Calculated properties

With r2SCAN+rVV10 shifted to the HSE06 gap, we obtain for orthorhombic Ba3SnS4 (Pmm2) a RI (long-wavelength limit) of 2.50, a high-frequency dielectric constant of 6.26, a n at 589 nm of 2.59, a long-wavelength birefringence of 0.179, a refractive-index anisotropy at 589 nm of 0.311 and a photon energy at which the direct absorption coefficient reaches 1 μm⁻¹ of 1.30 eV.

Calculations on orthorhombic CsAuF4 (Immm) with r2SCAN shifted to the HSE06 gap yield a RI (long-wavelength limit) of 1.62, a high-frequency dielectric constant of 2.64, a n at 589 nm of 1.64, a long-wavelength birefringence of 0.187, a refractive-index anisotropy at 589 nm of 0.203 and an Abbe number of 46.

Calculations on cotunnite-type BaBrCl with r2SCAN+rVV10 shifted to the HSE06 gap yield a RI (long-wavelength limit) of 1.80, a high-frequency dielectric constant of 3.25, a n at 589 nm of 1.83, a long-wavelength birefringence of 0.014, a refractive-index anisotropy at 589 nm of 0.015 and an Abbe number of 39.

Calculations on hexagonal Na2Ta2(P2O7)3 (P6_3/m) with r2SCAN shifted to the HSE06 gap yield a RI (long-wavelength limit) of 1.63, a high-frequency dielectric constant of 2.65, a n at 589 nm of 1.65, a long-wavelength birefringence of 0.042, a refractive-index anisotropy at 589 nm of 0.047 and an Abbe number of 38.

Calculations on orthorhombic SrCa3Te4 (Cmmm) with r2SCAN+rVV10 shifted to the HSE06 gap yield a RI (long-wavelength limit) of 2.41, a high-frequency dielectric constant of 5.80, a n at 589 nm of 2.59, a long-wavelength birefringence of 0.001, a refractive-index anisotropy at 589 nm of 0.002 and a photon energy at which the direct absorption coefficient reaches 1 μm⁻¹ of 3.31 eV.

With r2SCAN shifted to the HSE06 gap, we obtain for tetragonal BaSr2In2O6 (I4mm) a RI (long-wavelength limit) of 1.94, a high-frequency dielectric constant of 3.78, a n at 589 nm of 2.01, a long-wavelength birefringence of 0.031, a refractive-index anisotropy at 589 nm of 0.042 and a photon energy at which the direct absorption coefficient reaches 1 μm⁻¹ of 3.09 eV.

With r2SCAN+U shifted to the HSE06 gap, we obtain for rhombohedral Ra4CeMn3O12 (R-3m) a RI (long-wavelength limit) of 2.21, a high-frequency dielectric constant of 4.89, a n at 589 nm of 2.30, a long-wavelength birefringence of 0.091, a refractive-index anisotropy at 589 nm of 0.110 and an Abbe number of 18.

With r2SCAN+rVV10 shifted to the HSE06 gap, we obtain for rhombohedral KNa2AsBr6 (R3) a RI (long-wavelength limit) of 1.99, a high-frequency dielectric constant of 3.97, a n at 589 nm of 2.10, a long-wavelength birefringence of 0.005, a refractive-index anisotropy at 589 nm of 0.004 and an Abbe number of 13.